Calculated properties

rev-vdW-DF2 run on In_Ni in FM Ni(100) (site depth 5.2 Å) finished: signed vertical distance of In above the clean slab's top atoms = -5.13 Å, off-site displacement of In = 0.07 Å, distance between In and the closest Ni atom = 2.53 Å, net Bader charge of In = 0.50 e, change in the total magnetic moment of the slab = -2.2 μB, greatest distance moved by a host atom = 0.16 Å